DFT results

| compound | system | functional | remark | hop length [Å] | maximum net displacement of a glass atom in the jump over the barrier [Å] | ETS − E(shallower site) for that single hop at coarser settings [eV] | hopping barrier for that one jump from its deeper minimum, using coarser settings [eV] |
|---|---|---|---|---|---|---|---|
| amorphous Y2Si2O7 | one H2 molecule, at one cell's bottleneck, in a ring of 3 Y and 3 O atoms, centred 1.86 Å from the nearest atom of the undisturbed glass, closest contact H to O 1.86 Å | r2SCAN+rVV10 | a learned potential made the glass; bonds of the glass change; a lower path may be missing | 5.9 | 0.9 | 1.14 | 1.37 |
| amorphous LaAlO3 | one H2 molecule, at one cell's bottleneck, in a ring of 2 Al, 4 La and 6 O atoms, centred 1.61 Å from the nearest atom of the undisturbed glass, closest contact H to O 1.61 Å | r2SCAN+rVV10 | a learned potential made the glass; bonds of the glass change; for the intact gas, which may also react with the glass | 1.3 | 1.1 | 0.04 | 0.40 |
| Hf2Si2O5N2 in non-crystalline form | one N2 molecule, at one cell's bottleneck, in a ring of 3 Hf, 1 Si, 3 N and 1 O atoms, centred 2.15 Å from the nearest atom of the undisturbed glass, closest contact N to N 2.34 Å | r2SCAN+rVV10 | a learned potential made the glass; for the intact gas, which may also react with the glass; the gas is partly an ion, which semilocal DFT favours | 4.2 | 0.3 | 1.51 | 1.79 |